Simulation summary

Substitutional Er on the Si site in orthorhombic Si$_2$CN$_4$ (silicon carbodiimide nitride) in Aea2 was studied in r2SCAN, where its r$_{min}$(Er–N), charge state q = +3 equals 2.29 Å, its magnitude of the Er displacement from its lattice site for defect charge +3 equals 2.02 Å, its r$_{min}$(Er–N), charge state q = 0 equals 2.13 Å, its magnitude of the Er displacement from its lattice site for defect charge 0 equals 0.54 Å, its r$_{min}$(Er–N), charge state q = -1 equals 2.16 Å and its magnitude of the Er displacement from its lattice site for defect charge -1 equals 0.57 Å.